Computed values

formula	space group	functional	E_form [eV per atom]
Fe2RhPdAl4	R-3m	r2SCAN+rVV10	-0.58